Calculated properties

When a sheet of Hf4S4Te3Se is calculated with SevenNet-l3i5 (machine-learned potential) (remark: doubtful: the cell and its end members may not have kept one structure), the energy of mixing from HfSTe and HfSSe as such sheets is -4.663 meV/atom.

When a sheet of Hf3S3Te2Se is calculated with DFT-PBE (remark: doubtful: the cell and its end members may not have kept one structure), the energy of mixing from HfSTe and HfSSe as such sheets is 1.276 meV/atom.